Calculated properties

## ordered Cd0.5Hg0.5Te (Cm)
DFT (PBEsol) results
E − E(Cm order, 39% unlike pairs): 0.122 meV atom⁻¹

## MgZn2O3 (Imm2)
rigid-ion Morse (force field) results
E − E(Cm order, 39% unlike pairs): -0.321 meV atom⁻¹

## GaAl2As3 (Cm), Cm order with 44% unlike pairs
MACE-MPA-0 (machine-learned potential) results
E − E(Cm order, 39% unlike pairs): 0.215 meV atom⁻¹